amorphous La2Si2O7 network, one He atom, at one cell's bottleneck, in a ring of 3 La, 2 Si and 5 O atoms, centred 1.85 Å from the nearest atom of the undisturbed glass, closest contact He to O 2.20 Å, at the transition state; r2SCAN+rVV10 (remark: a learned potential made the glass); ω_harm of the guest (highest mode, fixed host): 590 cm^-1; 2nd largest harmonic wavenumber of the guest species with the host immobilized: 320 cm^-1
amorphous MgSiO3 network, one Kr atom, energetically preferred site in one glass model, centered 2.3 Å from the nearest atom of the unperturbed network, closest approach Kr–O at 2.71 Å, guest at rest; r2SCAN+rVV10 (remark: a learned potential made the glass); ω_harm of the guest (highest mode, fixed host): 180 cm^-1; 2nd largest harmonic wavenumber of the guest species with the host immobilized: 90 cm^-1; 3rd highest guest harmonic frequency in the frozen-host approximation: 60 cm^-1
amorphous Al3O3N network, one N2 molecule, at one cell's bottleneck, in a ring of 6 Al and 6 O atoms, centred 0.77 Å from the nearest atom of the undisturbed glass, closest contact N to Al 1.92 Å, at the transition state; r2SCAN+rVV10 (remark: a learned potential made the glass; bonds of the glass change; for the intact gas, which may also react with the glass; a lower path may be missing); ω_harm of the guest (highest mode, fixed host): 2290 cm^-1; 2nd largest harmonic wavenumber of the guest species with the host immobilized: 520 cm^-1; 3rd highest guest harmonic frequency in the frozen-host approximation: 300 cm^-1; harmonic vibrational frequency of the guest's 4th highest mode with the glass atoms frozen: 270 cm^-1; harmonic vibrational frequency of the guest's 5th highest mode with the glass atoms frozen: 220 cm^-1
amorphous InGaZnO4, one Kr atom, at one cell's bottleneck, centred 1.62 Å from the nearest atom of the undisturbed glass, closest contact Kr to Zn 2.59 Å, at the transition state; r2SCAN+rVV10 (remark: a learned potential made the glass; bonds of the glass change; a lower path may be missing); ω_harm of the guest (highest mode, fixed host): 180 cm^-1; 2nd largest harmonic wavenumber of the guest species with the host immobilized: 170 cm^-1